PET-OMat-S (machine-learned potential) predicts that a neutral Co-on-Mn antisite in MnCo2Al4 in R-3m (42-atom cell, from the pure elements) has a defect formation energy of -0.24 eV.
hybrid DFT (HSE06) predicts that a neutral K vacancy defect (Vac_K) in TaCu2KSe4 in Pm, #6 (32-atom cell, from the pure elements) (remark: doubtful: it includes the strain energy of another functional's geometry) has a defect formation energy of 3.43 eV.
DFT-PBEsol predicts that the neutral Rb self-interstitial (Rb_i) in AlRbCs2Cl6 in Fm-3m, #225 (30-atom cell, from the pure elements) has a defect formation energy of 1.08 eV.
optPBE-vdW predicts that a neutral H vacancy defect (Vac_H) in CoMgK2H6 in P-3, #147 (30-atom cell, from the pure elements) (remark: doubtful: it includes the strain energy of another functional's geometry) has a defect formation energy of 0.38 eV.
DFT-PBEsol gives a neutral Ta vacancy defect (Vac_Ta) (next to 4 C and 2 N) in WTa4C2N3 in Cm, #8 (30-atom cell, from the pure elements) a defect formation energy of 5.53 eV.
DFT (LDA) gives a neutral Sc vacancy defect (Vac_Sc) (5-fold site) in Sc10As3Se3 in P31m, #157 (48-atom cell, from the pure elements) (remark: doubtful: it includes the strain energy of another functional's geometry) a defect formation energy of 1.89 eV.
DFT (LDA) predicts that a neutral Se vacancy (3-fold site) in Ga2Se3 in I41md (40-atom cell, Ga-rich) (remark: doubtful: it includes the strain energy of another functional's geometry) has a defect formation energy of 1.42 eV.
rMS-RPBEl gives the neutral Sr self-interstitial (Sr_i) in GaRuSr4O8 in Cmmm, #65 (28-atom cell, from the pure elements) (remark: not the ground state; doubtful: it includes the strain energy of another functional's geometry) a defect formation energy of 2.43 eV.
DFT (r2SCAN) predicts that a neutral Te vacancy defect (Vac_Te) in Cu3MoTe4 in P-43m, #215 (32-atom cell, from the pure elements) has a defect formation energy of 2.99 eV.
r2SCAN+SOC gives a neutral Zr-on-Al antisite (site 1 of 4) in YZr3Al8 in P3m1 (36-atom cell, from the pure elements) a defect formation energy of 1.17 eV.
hybrid DFT (HSE06) predicts that a neutral Ca vacancy defect (Vac_Ca) (14-fold site) in CuPt3Ca3 in Cmcm, #63 (42-atom cell, from the pure elements) (remark: doubtful: it includes the strain energy of another functional's geometry) has a defect formation energy of 3.06 eV.
PET-OMat-S (machine-learned potential) predicts that a neutral C interstitial defect (C_i) in Fe2Gd in Fd-3m, #227 (24-atom cell, Fe-rich) has a defect formation energy of -0.74 eV.
PET-OMat-S (machine-learned potential) predicts that a neutral H interstitial in SrIrSi in P4/nmm (24-atom cell, from the pure elements) has a defect formation energy of -0.51 eV.
DFT (r2SCAN) predicts that a neutral Cu vacancy defect (Vac_Cu) (site 4 of 5) in Bi3Sn3Cu5Au in P3m1, #156 (36-atom cell, from the pure elements) has a defect formation energy of 0.40 eV.
DFT-PBEsol predicts that a neutral Ta-on-Nb antisite (Ta_Nb) in Nb2Ta5Ti in I4/mmm, #139 (32-atom cell, from the pure elements) has a defect formation energy of 0.01 eV.
PET-MAD-S 1.6 (machine-learned potential) gives the neutral Al self-interstitial (Al_i) in AlZr3O in Cmcm, #63 (30-atom cell, from the pure elements) a defect formation energy of 3.20 eV.
N12 predicts that a neutral He interstitial in MgY2Rh in P4/mmm (32-atom cell, from the pure elements) (remark: doubtful: it includes the strain energy of another functional's geometry) has a defect formation energy of 1.70 eV.
AM05 gives a neutral Ca-on-La antisite in BaCaLa in P4/nmm (24-atom cell, from the pure elements) (remark: doubtful: it includes the strain energy of another functional's geometry) a defect formation energy of 0.13 eV.
DFT-PBEsol gives a neutral La-on-Ag antisite in La2AgSi in P21/m (32-atom cell, from the pure elements) a defect formation energy of 0.55 eV.
DFT-PBEsol predicts that a neutral S vacancy (site 2 of 2) in Cd5S3Se2 in C2 (30-atom cell, from the pure elements) has a defect formation energy of 2.71 eV.
DFT-PBEsol predicts that a neutral S-on-Se antisite (S_Se) (site 7 of 7) in Zn8SSe7 in R3m, #160 (48-atom cell, from the pure elements) has a defect formation energy of -0.28 eV.
PET-MAD-S 1.6 (machine-learned potential) predicts that a neutral Hf vacancy defect (Vac_Hf) in HfTe2 in P-3m1, #164 (under -2.4% of biaxial strain in the (0001) plane, 27-atom cell, Hf-rich) (remark: doubtful: it includes the strain energy of another functional's geometry) has a defect formation energy of 4.78 eV.
DFT-PBEsol gives a neutral Tl vacancy (6-fold site) in Fr2Tl3I5 in C2/m (30-atom cell, from the pure elements) a defect formation energy of 1.75 eV.
hybrid DFT (HSE06) predicts that a neutral Ni-on-Pd antisite (Ni_Pd) (next to 6 Ni and 6 Pd) in Ni2Pd3 in C2/c, #15 (30-atom cell, Pd-rich) (remark: doubtful: it includes the strain energy of another functional's geometry) has a defect formation energy of 0.07 eV.